{"formula": "trigonal Li4P2SZn2", "sg": "P-3m1, trigonal", "xc": "r2SCAN+D4", "volume [Å³ per atom]": 16}
{"formula": "hexagonal B4BiSZr4", "sg": "P-6m2, hexagonal", "case": "spin-orbit: if heavy", "xc": "Ziman's formula (on r2SCAN's electron-phonon coupling, with PBEsol's spin-orbit correction)", "rise of the phonon-limited resistivity with temperature at 300 K in r2SCAN, with any correction for spin-orbit coupling [% per K]": 0.386}
{"formula": "orthorhombic AlAs4LiSi3", "sg": "Pmc21, orthorhombic", "xc": "HSE", "calculated band gap [eV]": 1.1}
{"formula": "Tl2SnSb3O12", "sg": "P312", "xc": "r2SCAN+rVV10", "plasma frequency along a [eV]": 2.60, "plasma frequency along b [eV]": 2.60, "plasma frequency along c [eV]": 2.40, "highest plasma frequency of any direction [eV]": 2.60}